DFT results

When Pt2Si in I4/mmm is calculated with PBEsol, the Θ<sub>D</sub> (elastic) is 289.3 K.
We ran MACE-MPA-0 (machine-learned potential) on La<sub>3</sub>O in R-3c, #167 and found that its modulus of rigidity (Hill average) is 18.82 GPa, its E<sub>VRH</sub> is 49.81 GPa, its elastic stiffness constant C<sub>11</sub> is 78.20 GPa, its elastic stiffness constant C<sub>12</sub> is 43.91 GPa, its elastic stiffness constant C<sub>13</sub> is 24.91 GPa and its elastic stiffness constant C<sub>33</sub> is 80.57 GPa.
When Rb<sub>2</sub>Cu<sub>2</sub>HfTe<sub>4</sub> in C2/m, #12 is calculated with r2SCAN, the cell volume per atom is 29.9 A^3/atom.
When CaV<sub>3</sub>O<sub>8</sub> in C2/m, #12 is calculated with optB88-vdW (remark: doubtful: it includes the strain energy of another functional's geometry), the formation energy from the elements is -2.88 eV/atom.